Computed values

1. Cl at the Σ11 (332)[1-10] symmetric tilt grain boundary in fcc Cu, one solute atom per 1.20 nm²: DFT (PBEsol) (remark: the same calculation in r2SCAN missed its lab check) E<sub>seg</sub> at the most favorable segregation site, relative to a substitutional site in bulk Cu (negative if bound) -0.84 eV
2. amorphous multicomponent oxide with In, Ga and Zn cations in a mole ratio of 1:1:4, O atom (bonded to 1 In and 3 Zn; 3.13 Å from the defect) at an O vacancy holding one H (charge -1; as H on metal; the missing O was bonded to 1 In and 3 Zn; nearest metals Ga at 1.5 Å, In at 1.8 Å, Zn at 2.5 Å, Zn at 2.6 Å and Zn at 3.3 Å): LAK on r2SCAN geometries (remark: such values missed their lab check; a learned potential made the glass; metals trap two of the electrons, and in HSE06 such forms are almost never as stable as charge +1) oxygen-17 quadrupolar coupling C_Q 2.43 MHz
3. 2H-aluminum nitride, Mg<sub>Al</sub>, q = -1, defect density 1×10²⁰ cm⁻³, RTA at 300 K, without phonon-carrier scattering: PBEsol (partly with r2SCAN force constants) + T-matrix and Boltzmann transport (remark: the same calculation in r2SCAN missed its lab check on dopants that give free carriers; the defect's scattering is probably a little low) phonon frequency f_50 at 50% of the accumulated κ<sub>ph</sub> 4.4 THz, MFP below which phonons contribute 50% of the lattice thermal conductivity 330 nm
4. the aqueous equilibrium [VOF(OH)2] + HF + H2O ⇌ [VOF2(OH)(H2O)2]: PBE0-D3(BJ)/SMD//B3LYP-D4 with no outer waters (remark: not checked against measurements, and ωB97M-V/SMD's mean absolute error on binding constants is 8.1 log units) log_10 K (25 °C) 0.3
5. aqueous [Fe(C6H5N3)(H2O)5]³⁺, octahedral, sextet, ligand bound by 1 ring N, protonated at ring N; ligand, in any protonation state: benzotriazole: ωB97M-V/SMD//B3LYP-D4 with no outer waters highest occupied molecular orbital (HOMO) energy -9.543 eV, orbital energy of the possibly diffuse LUMO -2.747 eV, dipole moment (origin at the center of mass) 20.29 D
6. hydroxylated m-ZrO<sub>2</sub>(-111) slab carrying 4.5 bridging OH per nm², tricarbonyl(1,3-cyclohexadiene)ruthenium adsorbed, 1.33 nm² periodic slab model: r2SCAN+rVV10 change in the cell's dipole moment on adsorption (positive if its positive end points outward) 0.12 e Å, ZPE correction to the adsorption energy 0.03 eV, molar entropy of adsorption (harmonic) at 250 °C and 1 bar -198 J/(mol K)
7. isolated Ar⁰–In⁰ atom pair, state: lowest found, ratio: interaction energy / unscreened nuclear repulsion energy: scalar-relativistic r2SCAN (remark: not checked against measurements) screening function of the repulsive pair potential at 0.6 Å 0.0444, screening function of the repulsive pair potential at 0.7 Å 0.0307, screening function of the repulsive pair potential at 0.8 Å 0.0212, screening function of the repulsive pair potential at 0.9 Å 0.0151, screening function of the repulsive pair potential at 1 Å 0.0111, screening function of the repulsive pair potential at 1.1 Å 0.00834
8. ZrO<sub>2</sub>:(Sc,Nb) in the polar Pca2₁ phase, on 12.5% and 12.5% of cation sites respectively, cell and ions relaxed to zero stress, single Zr<sub>24</sub>Sc<sub>4</sub>Nb<sub>4</sub>O<sub>64</sub> SQS cell: DFT (r2SCAN) mean strain-clamped static permittivity, electronic plus ionic 27.6, static dielectric constant for E ∥ a (long axis), clamped cell 23.1, κ along b (static, fixed strain) 29.8, κ along the polar axis c (static, fixed strain) 30.0